Calculated properties

Cu5Au (space group Cmmm, orthorhombic)
functional: r2SCAN+D3(BJ)+SOC
electronic density of states near the Fermi level (within about 0.2 eV): 0.288 states/eV per atom

Zr4Zn2S (space group C2/m), (100) surface, 4.4 Å film
functional: r²SCAN
electronic density of states near the Fermi level (within about 0.2 eV): 1.043 states/eV per atom

SnAuPd3, (001) film, ca. 9 Å thick, in the ordered crystal's own setting, outermost Sn sites occupied by Sb
functional: mTASK
electronic density of states near the Fermi level (within about 0.2 eV): 0.425 states/eV per atom

(010)-oriented GaAuCa2 surface (space group Amm2, orthorhombic), thickness t = 4.1 Å
functional: HSE
remark: doubtful
electronic density of states near the Fermi level (within about 0.2 eV): 0.475 states/eV per atom

(110)-oriented In2Rh surface (space group Fm-3m, cubic), thickness t = 11.1 Å
functional: DFT-LDA
electronic density of states near the Fermi level (within about 0.2 eV): 0.507 states/eV per atom

(010)-oriented Mo5Ti3 surface (space group C2/m, monoclinic), thickness t = 4.5 Å
functional: GGA-PBEsol
electronic density of states near the Fermi level (within about 0.2 eV): 1.565 states/eV per atom

(101)-oriented Rh2IrTa3 surface (space group P4/mmm, tetragonal), thickness t = 11.0 Å
functional: r²SCAN
electronic density of states near the Fermi level (within about 0.2 eV): 0.679 states/eV per atom

(311)-oriented RhSr2 surface (space group Fm-3m, cubic), thickness t = 10.9 Å
functional: SCAN+rVV10
remark: doubtful: the cells may differ in a second way, such as a distortion that only some of them made, so their differences needn't come from the stated change
electronic density of states near the Fermi level (within about 0.2 eV): 0.636 states/eV per atom

(11-20)-oriented CoIr3 surface (space group P-6m2, hexagonal), thickness t = 4.0 Å
functional: PBEsol+SOC
remark: doubtful
electronic density of states near the Fermi level (within about 0.2 eV): 1.828 states/eV per atom
maximum spin magnetic moment on a single atom: 1.773 μ_B
maximum on-site orbital magnetic moment (absolute value): 0.061 μ_B

(10-10)-oriented Hf3Sc2N4 surface (space group P-3m1, trigonal), thickness t = 11.0 Å
functional: r2SCAN+SOC
electronic density of states near the Fermi level (within about 0.2 eV): 0.400 states/eV per atom

NiPt2Mg (space group I4/mmm, tetragonal)
functional: r2SCAN+rVV10
electronic density of states near the Fermi level (within about 0.2 eV): 0.679 states/eV per atom
average band velocity magnitude at EF: 3.652 10⁵ m/s
near-EF spin polarization: -60.78 %
maximum spin magnetic moment on a single atom: 1.051 μ_B

ScZr4In (space group Cmmm)
functional: r²SCAN
electronic density of states near the Fermi level (within about 0.2 eV): 1.040 states/eV per atom